Calculated properties

With PET-OMat-S (machine-learned potential), we obtain for Sc_In (4-fold site) in InTe (space group I4/mcm, #140) (substitution level 1/16) a substitution energy of -1.66 eV.
Calculations on Cd_Ga in zinc-blende GaN (space group F4̄3m, #216) (substitution level 1/16) with PET-OMat-S (machine-learned potential) yield a substitution energy of 3.18 eV.
With DFT-PBEsol, we obtain for Hf substituting for Zr (next to 5 Rh and 3 Ru) in Zr3RuRh2 (space group P-3m1) (1 in 18) a substitution energy of -0.17 eV.
With MS0, we obtain for Ga_Ge in Co₆BGe₂ (space group P6̄2m, #189) (substitution level 1/6) (remark: doubtful: it includes the strain energy of another functional's geometry) a substitution energy of -0.40 eV.